DFT (PBEsol) run on Ti8CN3 [Cmmm] finished: elastic Debye temperature = 736.4 K
DFT (PBE) run on ScBS3 [R-3c] finished: elastic Debye temperature = 439.5 K